Calculations on intermetallic Y2Pd4InGa3 in P-4m2 with DFT (r2SCAN) (remark: elastically unstable) yield a single-crystal elastic constant C11 of 107 GPa, a single-crystal elastic constant C12 of 120 GPa, a single-crystal elastic constant C13 of 105 GPa, a single-crystal elastic constant C33 of 158 GPa, a single-crystal elastic constant C44 of 42.4 GPa and a single-crystal elastic constant C66 of 43.3 GPa.